Calculated properties

DFT-r2SCAN gives Na2AlO(BO3) (P21/c) a crystal density of 2.46 g/cm^3 and a cohesive energy Ec of 5.52 eV/atom.